Calculated properties

| Formula | Case | Functional | Remark | Result |
|---|---|---|---|---|
| elementary step *SiBrCl$_2$ → *SiBrCl + *Cl over Sc/Si-terminated ScSi(010) (lattice parameters ordered c < a < b) | - | r2SCAN+rVV10//rev-vdW-DF2 | not checked against measurements | energy change of the surface reaction, each species adsorbed on its own -1.27 eV |
| CH$_3$C(O)CC(CH$_3$)O* → CH$_3$CCC(CH$_3$)O* + O* on Co/Si-terminated CoSi$_2$(110) | - | RPBE//rev-vdW-DF2 | not checked against measurements; the surface itself rearranges | energy change of the surface reaction, each species adsorbed on its own -1.11 eV |
| amorphous SrTiO3 | reaction Sr-O + HCl → Sr-Cl + H-O of one molecule with one Sr-O bond, at one 2.66 Å bond picked for a low transition state, with the attacked Sr bonded to 7 O, and the leaving O to 1 Ti and 3 Sr at angles of 81°, 107° and 136° to the bond | r2SCAN+rVV10 | this method missed its lab check on reaction energies; a learned potential made the glass; other bonds change too; the search is unsure in glasses with a metal; the molecule falls apart with no barrier | product-state energy with the free molecule plus empty glass as the zero of energy (negative = more stable) -1.99 eV |
| the reaction cyclo[C(CH3)(SiH)CHCHCHCH]* → (MeCp)* + SiH* on Si-terminated ZrSi2(021) (axes c < a < b) | - | rev-vdW-DF2 | not checked against measurements | energy change of the surface reaction, each species adsorbed on its own -0.63 eV |
| SiH$_3$Cl* → SiH$_3$* + Cl* on Ni/Si-terminated NiSi(111) with 0.6 iPr-dad per nm² | 1.54 nm² cell, iPr-dad: 1,4-diisopropyl-1,4-diazabutadiene | optB88-vdW//rev-vdW-DF2 | not checked against measurements; an adsorbed state may be short-lived | energy change of the surface reaction, each species adsorbed on its own -1.39 eV |
| *AlF$_3$ → *AlF$_2$ + *F over Rh(100) | - | RPBE//rev-vdW-DF2 | this method puts whole depositions too far uphill | energy change of the surface reaction, each species adsorbed on its own 0.79 eV |
| the reaction CHCCHCHO* → CHCHCCH* + O* on Pt(111) | - | RPBE//rev-vdW-DF2 | not checked against measurements | energy change of the surface reaction, each species adsorbed on its own 0.63 eV |
| adsorbed CH$_3$CH(CH$_3$)NCHCH$_3$ → adsorbed CH$_3$CH(CH$_3$)NCCH$_3$ + adsorbed H on θ-CuAl$_2$(101) with Al/Cu termination | - | RPBE//rev-vdW-DF2 | not checked against measurements | energy change of the surface reaction, each species adsorbed on its own 0.00 eV |
| SiFI₂(ads) → SiI₂(ads) + F(ads) on tetragonal MoSi₂(110) (Mo/Si termination) | - | RPBE//rev-vdW-DF2 | not checked against measurements | energy change of the surface reaction, each species adsorbed on its own 0.78 eV |
| amorphous Al3O3N | reaction Al-O + HBr → Al-Br + H-O of one molecule with one Al-O bond, at one 1.79 Å bond picked as typical, with the attacked Al bonded to 2 O and 2 N, and the leaving O to 3 Al at angles of 119° and 139° to the bond | r2SCAN on r2SCAN+rVV10 geometries | the same calculation in r2SCAN+rVV10 missed its lab check on reaction energies; a learned potential made the glass; other bonds change too; the search is unsure in glasses with a metal; the molecule falls apart with no barrier; includes a lasting rearrangement of the glass | product-state energy with the free molecule plus empty glass as the zero of energy (negative = more stable) 4.21 eV |
| clean Ni(111) | reaction ZnEt2 → ZnEt* + Et* (dissociative adsorption), 0.83 nm² surface cell | rev-vdW-DF2//r2SCAN+rVV10 | not checked against measurements | overall reaction energy, from the separated reactants to the product -1.95 eV; reaction energy relative to the separated reactants, product at the best site found -2.02 eV |
| amorphous ZrSiO4 | reaction Si-O + H2 → Si-H + H-O of one molecule with one Si-O bond, mean over 3 typical bonds | r2SCAN+rVV10 | this method missed its lab check on reaction energies; a learned potential made the glass; the search is unsure in glasses with a metal; at some sites the attacked bond doesn't fully break | product-state energy with the free molecule plus empty glass as the zero of energy (negative = more stable) 1.84 eV |